Computed values

## low quartz (SiO2), Al_Si–Cu_i pair
DFT (r2SCAN) results
remark: the host may rearrange around Al_Si–Cu_i(-2)
(0/2−) charge transition level above the VBM: 5.86 eV

## Mg3ZnO4 (Cmmm), interstitial H
DD-RSH-CAM results
(+/−) charge transition level above the VBM: 5.79 eV
(+/−) charge transition level below the CBM: 1.36 eV

## Sr3V0.25Ti1.75O7 (I4/mmm, #139), random alloy
r2SCAN+U results
average volume per atom: 12.9 Å^3/atom

## VRh (Cmmm, #65), v_V^×, V-rich
DFT (r2SCAN) results
defect formation energy: 2.09 eV

## C13H11ClCuN3 (Cmc21, #36), V_C, site 8b at 0.18 0.49 0.23, in equilibrium with the phases into which the crystal would decompose
r2SCAN+rVV10 with HSE06 band edges results
defect formation energy at the valence band maximum (q = 0): 0.17 eV

## Nd2Ni2In (P4/mbm, #127), (2 0 1) slab, top layer Ni, then Nd
DFT (r2SCAN) results
Δz of surface Ni (positive away from the slab center): -0.34 Å

## ScAl(BO3)2 (R-3, #148), (2-1-16) slab, top layer O, then B, O, O, O, ScAl and O, from the bulk band edges
DFT (r2SCAN) results
E_vac − E_VBM: 7.52 eV

## WO3 (P21/c, #14), F_O, site 4e at 0.04 0.54 0.28, in the growth that favours it most
r2SCAN with HSE06 band edges results
formation energy for E_F in the middle of the band gap: -1.39 eV

## Mg2CdZnS4 (I-42m, #121), (1 0 1) slab, top layer a half-occupied layer of Mg, then S
DFT (r2SCAN) results
average surface energy: 0.83 J/m2
E_SS − E_V (filled surface states): 0.32 eV
azimuthally averaged mean surface stress (tensile > 0): 0.5 N/m

## Ba3V2Se8 (R-3m), (10-11) surface, ending in half a plane of Ba over BaSe
r2SCAN+rVV10 results
Δz of surface Ba (positive away from the slab center): -0.96 Å

## KH3Se2O8 (P21/c, #14), self-trapped electron
DFT (r2SCAN) results
energy gain upon self-trapping: 2.19 eV
level depth from the CBM (E_CBM − E): 4.57 eV
lattice deformation energy: 2.38 eV
migration barrier: 1.43 eV

## AgCuAl2S4 (I-42m, #121), S_i
r2SCAN with HSE06 band edges results
E_ZPL (hole capture, initial charge -1): 1.89 eV
d_FC (hole capture, initial charge state -1): 0.91 eV
E_em (radiative h⁺ capture, initial charge -1): 0.98 eV
luminescence band width at room temperature for capture of a hole by the defect with charge -1: 0.52 eV

## K2LiInAs2 (Cmce), C on As's site, site 8e at 0.25 0.4 0.25
hybrid DFT (HSE06) results
(+/0) charge transition level above the VBM: 0.17 eV
donor ionization energy (+/0): 1.24 eV
acceptor ionization energy (0/−): 0.76 eV
(0/−) charge transition level below the CBM: 0.66 eV

## Ge2ON2 (Cmc21, #36), N_i, in equilibrium with the phases into which the crystal would decompose
r2SCAN with HSE06 band edges results
remark: further charges may be stable
formation energy for E_F in the middle of the band gap: 3.58 eV

## tetragonal perovskite BaTiO3, Fe_Ba
r2SCAN with HSE06 band edges results
remark: By its imaginary polar vibration the perfect crystal would distort at 0 K, and these numbers are for the undistorted form
E_ZPL (hole capture, initial charge 0): 2.20 eV
d_FC (hole capture, initial charge state 0): 1.69 eV
mean phonon energy ħω for hole capture at q = 0: 40 meV
lower limit on the Huang–Rhys factor for hole capture by a center of charge 0: 42.0
classical energy barrier for hole capture by multiphonon emission at charge 0: 0.04 eV

## β-Si3N4, interstitial chromium diffusion, q = +2, unpaired electrons: 4
RPA+ on r2SCAN's orbitals results
remark: this method missed its lab check
energy barrier to migration along [0 0 1]: 0.38 eV

## SrB2O4 (Pbcn, #60), Si_B, in the growth that favours it most
r2SCAN with HSE06 band edges results
defect formation energy at the valence band maximum (q = +1): -2.10 eV
defect formation energy at the valence band maximum (q = 0): 2.57 eV
defect formation energy at the valence band maximum (q = -1): 6.87 eV

## YAl (Cmcm, #63), (0 1 0) slab, top layer Y, then Al
DFT (r2SCAN) results
direction-averaged surface stress (tensile positive): 0.7 N/m

## Zr(PO4)F (C2/c, #15), V_F
r2SCAN with HSE06 band edges results
remark: further charges may be stable
E_ZPL (hole capture, initial charge 0): 4.39 eV
d_FC (hole capture, initial charge state 0): 2.00 eV
mean phonon energy ħω for hole capture at q = 0: 51 meV
lower limit on the Huang–Rhys factor for hole capture by a center of charge 0: 39.1
classical energy barrier for hole capture by multiphonon emission at charge 0: 0.71 eV
E_em (radiative h⁺ capture, initial charge 0): 2.38 eV

## NaCl-type SrO
DFT (r2SCAN) results
enthalpy of formation: -2.98 eV/atom
observed: formation enthalpy = -589.1 kJ/mol (298 K)

## Fr2ZrW3O12 (C2), F on O's site, site 4c at 0.13 0.33 0.06, in the growth that favours it most
r2SCAN with HSE06 band edges results
remark: further charges may be stable
defect formation energy at the valence band maximum (q = +1): -3.28 eV

## C5H5CoN5O3 (P-1, #2), (1 0 0) slab, top layer a half-occupied layer of H, then a half-occupied layer of N, C, H, C, a half-occupied layer of C, H, C, N, O, C, a half-occupied layer of N, a half-occupied layer of H and N
r2SCAN+rVV10 results
m_loc of the uppermost Co sites: 2.54 μ_B

## D022 HfGa3, (0 0 1) slab, top layer HfGa, then 2 Ga and, on the other side, top layer 2 Ga, then HfGa
DFT (r2SCAN) results
average surface energy: 1.60 J/m2
azimuthally averaged mean surface stress (tensile > 0): 1.5 N/m

## RbYbO2 (R-3m, #166), (10-11) slab, top layer a half-occupied layer of Rb, then O
DFT (r2SCAN) results
surface energy: 0.75 J/m2